DFT results

| Crystal | Space group | Theory | Remark | Formation energy per atom [eV per atom] |
|---|---|---|---|---|
| Sb6S4Se2Te3 | Cm | rev-vdW-DF2 | - | -0.26 |
| C22H24S4 | P-1 | HSE06+D3(BJ) | doubtful: the cell isn't fully relaxed | -0.07 |
| AgSnBi | I4mm | rVV10 | - | 0.07 |
| CuAg2NbS3Te | Cc | optPBE-vdW | doubtful: it includes the strain energy of another functional's geometry | -0.51 |